PBEsol ΔSCF on r2SCAN+rVV10 geometries predicts that a surface O atom (bonded to 2 Zr, and to Si of the adsorbate; 0.2 Å above the adsorbate-free surface's top heavy atom) beside reacted SiH3Cl (split into SiH3 (on O) and Cl (on Zr)) on bare monoclinic ZrO2(-111) (coverage 0.75 per nm²) (remark: its lab check passed, but had no case like this; other products may be lower) has an O 1s core-level binding energy (CLBE, from the surface's pre-adsorption vacuum level, aligned to one measured peak) of 536.29 eV and a ΔEB(O 1s) relative to the substrate line of 0.95 eV.
PBEsol ΔSCF on r2SCAN+rVV10 geometries predicts that an O atom (bonded to C) of intact adsorbed RuCpEt(CO)2 on hydroxylated monoclinic HfO2(-111), with 2.3 terminal OH and 2.3 bridging OH per nm² (coverage 0.76 per nm²) (remark: its lab check passed, but had no case like this) has an O 1s core-level binding energy (CLBE, from the surface's pre-adsorption vacuum level, aligned to one measured peak) of 538.76 eV and a ΔEB(O 1s) relative to the substrate line of 3.41 eV.
PBEsol ΔSCF on r2SCAN+rVV10 geometries gives an O atom (in O2; bonded to O, and to C of the surface) of reacted O2 (turned into CH3O2 (with CH3 from the slab, on Si)) on amorphous SiO2 with 2.1 OSiMe3 and 2.1 OH per nm² (coverage 0.69 per nm²) (remark: its lab check passed, but had no case like this; one small patch, and a learned potential made the glass; the surface is metastable, as it has a lower form; other products may be lower; less sure, as electrons probably drifted into a level that the hole pulls down) an O 1s core-level binding energy (CLBE, from the surface's pre-adsorption vacuum level, aligned to one measured peak) of 538.56 eV and a ΔEB(O 1s) relative to the substrate line of 1.02 eV.